DFT results

Within PBEsol ΔSCF on r2SCAN+rVV10 geometries, a surface Y atom (bonded to 5 O, and to F of the adsorbate; 0.9 Å below the adsorbate-free surface's top heavy atom; one of 2 alike) beside reacted MoF6 (split into F5Mo (on O and Y) and F (on Y)) on bare (111) surface of cubic bixbyite Y2O3 (at a coverage of 0.52/nm²) (remark: its lab check passed, but had no case like this; its calibration, in a metal, may not carry over; other products may be lower; less sure for a transition metal in a compound) is found to have an Y 3d5/2 core ionization energy (relative to the vacuum level of the surface with no adsorbate, calibrated using one experimental peak) of 161.01 eV.